DFT results

Calculations on F at an O vacancy near the interface of SiO$_{2}$ with Si-strained Si$_{0.75}$Ge$_{0.25}$(001) (distance from interface 1 into the amorphous SiO$_{2}$: 0.4 Å) with HSE06 (remark: one site in one model; not checked against measurements) yield a binding energy (positive if bound) relative to interstitial F 5.3 Å into the amorphous SiO2 (Fermi level at the VBM of Si0.75Ge0.25) of 1.83 eV and a binding energy (positive if bound) relative to interstitial F 5.3 Å into the amorphous SiO2 (Fermi level at mid-gap of Si0.75Ge0.25) of 0.92 eV.